formula; space group; method; density of states within about 0.2 eV of the Fermi level [states/eV per atom]; mean Fermi velocity [10⁵ m/s]
VMoO2; R-3m; HSE06; 0.362; 5.427